Ba2Sb [I4/mmm], -0.5% [110] uniaxial strain / r2SCAN / volume: 43.5 Å³ per atom
TiIrMgAl [F-43m] / r²SCAN+D3(BJ)-ATM / volume: 14.9 Å³ per atom
K5AuO2Te [P4/mmm] / r2SCAN / volume: 29.7 Å³ per atom
TiNbRu3Ga [Amm2] / r2SCAN / volume: 14.6 Å³ per atom